First-principles data

DFT-r2SCAN run on intermetallic HfPd6Cu5 (space group Cmmm) finished: volume = 13.9 Å3/atom
r2SCAN+U run on yttrium manganese chromium oxide (YMnCrO6) (space group P-31c) finished: volume = 11.2 Å3/atom
r2SCAN+rVV10 run on lithium thallium thorium telluride (LiTl3Th2Te6) (space group C2/m) finished: volume = 35.3 Å3/atom
r2SCAN+rVV10 run on C7H3NO6U (space group P21/c) finished: volume = 12.9 Å3/atom
DFT-r2SCAN run on intermetallic Ta2VIr (space group P42/mmc) finished: volume = 15.9 Å3/atom
DFT-r2SCAN run on Cs4K3NaF8 (space group R-3m) finished: volume = 21.9 Å3/atom
r2SCAN+rVV10 run on ordered InSb0.75As0.25 (space group P-43m) finished: volume = 33.0 Å3/atom
r2SCAN+rVV10 run on ordered SrSe0.75S0.25 (space group P2/c) finished: volume = 29.6 Å3/atom